Calculated properties

Task: estimate the DFT (r2SCAN) result for an C atom in an interstitial site at the Σ5 (210) symmetric tilt grain boundary with tilt axis [001] in fluorite NiSi2 (most stable site, one solute atom per 1.30 nm²).
Answer: nearest Si neighbor distance of the C solute 1.83 Å, nearest Ni neighbor distance of the C solute 1.99 Å, net atomic charge of the C solute (Bader) -2.46 e and Voronoi volume of the C solute 11.0 Å^3